amorphous HfO2 with 6.7 OH per nm², Zr atom (in C6H18N3Zr; bonded to 3 N, and to 3 O of the surface) of the adsorbed product of the step O-H* + Zr(NMe2)4 → O-Zr(NMe2)3* + HNMe2, coverage 0.84 per nm² by r2SCAN+rVV10 (remark: one small patch, and a learned potential made the glass; the product may have lower forms) -> minimum Zr–N bond length 2.06 Å, longest Zr–N bond length 2.10 Å, smallest r(Zr–O) to a substrate atom 2.16 Å, distance from Zr to the farthest surface O atom bonded to it 2.49 Å, height above the topmost non-hydrogen atom of the adsorbate-free surface -0.4 Å
a-InZnO (In:Zn = 1:2), Zn atom (bonded to 4 O at 1.94 to 2.00 Å), quenched structure 7, no defects by HSE06 on r2SCAN geometries (remark: such values missed their lab check; a learned potential made the glass; the sign means little, as η is near 1) -> ⁶⁷Zn quadrupole coupling constant (C_Q) -17.5 MHz
a-InGaO (In:Ga = 1:1), O atom (bonded to 3 In; 2.67 Å from the defect) at interstitial H (charge -1; as a hydroxyl; nearest metals Ga at 2.6 Å, In at 2.6 Å, In at 2.6 Å, Ga at 3.1 Å and In at 3.2 Å) by LAK on r2SCAN geometries (remark: such values missed their lab check; a learned potential made the glass; it may ionize in a larger cell; metals trap two of the electrons, and in HSE06 such forms are almost never as stable as charge +1; includes a lasting rearrangement of the glass) -> oxygen-17 quadrupolar coupling C_Q 4.88 MHz
amorphous 2:3:1 indium-gallium-zinc oxide, O atom (neighbours Ga at 1.84 Å (which has 4 O), Ga at 1.86 Å (5 O), Zn at 1.92 Å (5 O)), no defects, quench #2, broadening = 1 eV, energy calibrated to expt. ZnO peak by r2SCAN with a full core hole (remark: not checked against measurements; a learned potential made the glass) -> O K-edge absorption cross section at the 1st of 3 peaks 0.98 Mb, O K-edge XANES peak height (absolute cross section, 2nd of 3 peaks) 1.01 Mb, O K-edge absorption cross section at the 3rd of 3 peaks 0.92 Mb
reaction Ru(C2H5)Cp(CO)2* → Ru(C2H5)Cp(CO)* + CO* on Ru(10-15) precovered with 8.9 CO per nm², A = 1.69 nm² by RPBE//rev-vdW-DF2 (remark: the reactant is unbound in this method, so this means little) -> barrier height from the adsorbed reactant to the transition state 0.45 eV
β-Si3N4 (space group P63/m), C on Si's site next to Hf on Si's site, charge -1, spin 1/2, about Cs symmetry, nucleus: N with 1 C at 1.38 Å, 1 Si at 1.69 Å and 1 Hf at 2.03 Å, 1.38 Å from the atom with the most spin by r2SCAN on HSE06 geometries (remark: in a test radical the isotropic part was over 25% off the all-electron value) -> ¹⁴N Fermi contact hyperfine constant -3.63 MHz, axial part b of the ¹⁴N hyperfine interaction (A∥ = a_iso + 2b) 1.56 MHz
α-cristobalite SiO2(101) with 4.9 single silanols per nm², reaction O-H* + Si2Cl6 + NH3 → O-Si(SiCl3)Cl2* + NH3·HCl (first ligand exchange; SiCl3 = trichlorosilyl), 1.63 nm² cell by r2SCAN+rVV10 (remark: not checked against measurements) -> E_coads of both molecules prior to reaction, negative for binding -1.42 eV
zinc-blende GaP (space group F-43m), Ga on P's site, net spin 2 μB at charge 0 and 1 μB at charge -1 by r2SCAN (remark: the spin is unsure; such values missed their lab check) -> PL band width W(0 K) for electron capture by the 0 state 0.18 eV, emission FWHM at 0 K for hole capture in charge state -1 0.15 eV